Q: What does HSE03+SOC give for Cu2CdGeSeTe3 (Cm) (+0.75% biaxial strain in the (001) plane)?
A: The calculated smallest direct gap is 0.355 eV.

Q: What does LDA give for 3R-niobium(IV) sulfide (No. 160)?
A: The density of states within about 0.2 eV of the Fermi level is 0.881 states/eV per atom and the mean Fermi velocity is 2.557 10⁵ m/s.

Task: estimate the SCAN+rVV10 result for LiS8 (C2).
Answer: energy of formation -0.2 eV per atom

Task: estimate the HSE06 result for AlIn₂N₄Y (No. 6).
Answer: mean distance from the Al site to its 4 nearest neighbours 1.947 Å